First-principles data

MgZn₃W₄N₈ (space group C2/m)
functional: HSE06 hybrid DFT
remark: doubtful: it includes the strain energy of another functional's geometry
E_mix (ref. MgWN₂ and ZnWN₂, both P63/mmc): -1.299 meV/atom